crystal	symmetry	system	method	remark	result
NaSr$_{3}$RuO$_{6}$	R-3c, #167	Fe atom occupying a Ru lattice site (Fe$_{Ru}$), 1 in 4	r²SCAN	not the ground state	net spin magnetisation per cell 12 μ_B; largest local spin magnetic moment μ$_{spin}$ 2.562 μ_B
Ba2CaS3	Immm	(100) surface, 4.3 Å film	r²SCAN	-	computed minimum vertical band gap 2.807 eV
Ti$_{2}$PtSi$_{2}$	P4/mbm, #127	(100)-oriented surface, 12.4 Å film	HSE06	-	D(E) averaged from about 0.2 eV below to about 0.2 eV above E$_{F}$ 0.406 states/eV per atom
MnAu$_{14}$Ge	Amm2, #38	neutral antisite Mn on the Au sublattice (Mn$_{Au}$) (site 6 of 7), 32-atom cell, from the pure elements	r²SCAN	-	defect formation energy -0.89 eV
θ-Al2Cu	I4/mcm	Mg substituting for Cu, 12.5% Mg	r²SCAN	-	unit-cell parameter a 6.063 Å; c-axis lattice parameter 4.870 Å; average distance from the impurity site to the 10 nearest atoms 2.657 Å; change in average atomic volume 3.645 %
RaAg$_{2}$SnSe$_{4}$	I222, #23	(100)-oriented surface, 10.5 Å film	BEEF-vdW	doubtful: it includes the strain energy of another functional's geometry	surface energy γ 0.31 J/m²
Ni$_{9}$Ga$_{3}$B$_{2}$C	P-3m1, #164	-	r2SCAN+rVV10	doubtful: it includes the strain energy of another functional's geometry	ΔE$_{f}$ -0.15 eV/atom
YNi$_{2}$Zn$_{3}$	P6/mmm, #191	Lu atom occupying an Y lattice site (Lu$_{Y}$), 1 in 6	r²SCAN	-	D(E) averaged from about 0.4 eV below to about 0.4 eV above E$_{F}$ 0.564 states/eV per atom
IrPt$_{5}$Pd$_{4}$Si$_{5}$	C2, #5	far pair	OFR2	-	D(E) averaged from about 0.4 eV below to about 0.4 eV above E$_{F}$ 0.331 states/eV per atom
In5P4As	I-4	(100) surface, 4.7 Å film	r²SCAN	-	E$_{vac}$ − E$_{F}$ 4.45 eV
MoInO$_{4}$	Cmmm, #65	(010)-oriented surface, 6.8 Å film	HISS	doubtful: it includes the strain energy of another functional's geometry	surface energy γ 0.76 J/m²
Ba$_{2}$AuCu	Amm2, #38	(010)-oriented surface, 4.5 Å film	AM05	doubtful	D(E) averaged from about 0.2 eV below to about 0.2 eV above E$_{F}$ 0.612 states/eV per atom
Sc$_{8}$Ru$_{6}$CoRh	Cmmm, #65	-	PET-OMat-S (machine-learned potential)	-	ΔE$_{f}$ -0.56 eV/atom
Ni$_{4}$InSn$_{6}$	I-42m, #121	(001)-oriented surface, 4.7 Å film	PET-OMat-S (machine-learned potential)	-	surface energy γ 0.74 J/m²
InGa3TeSe3	Cm	sheet, 2 layers	HSE06+D3	-	computed minimum vertical band gap 1.709 eV
Zr$_{2}$VMnGe$_{2}$	P-4m2, #115	(001)-oriented surface, 14.1 Å film	r²SCAN	doubtful: it includes the strain energy of another functional's geometry	surface energy γ 2.00 J/m²